Q: What does LDA give for CrSi2 (P6422) (-0.75% biaxial strain in the (0001) plane)?
A: The minimum optical phonon frequency ω_min at the Γ point (imaginary modes negative) is 213.4 cm^-1.

Q: What does PET-OMat-S (machine-learned potential) give for rhombohedral MgCdSSe (R3m) (uniaxially strained by +1.2% along [0001])?
A: The minimum optical phonon frequency ω_min at the Γ point (imaginary modes negative) is 48.64 cm^-1.

Task: estimate the GGA-PBE result for hexagonal TiSiO4 (P-6m2) ([11-20] axis strained by +1%, remaining dimensions unchanged).
Answer: minimum optical phonon frequency ω_min at the Γ point (imaginary modes negative) 21.70 cm^-1, orientationally averaged electronic relative permittivity εr,∞ 2.602 and directionally averaged long-wavelength refractive index 1.613

Task: estimate the GGA-PBEsol result for InAlO3 (R32).
Answer: minimum optical phonon frequency ω_min at the Γ point (imaginary modes negative) 149.1 cm^-1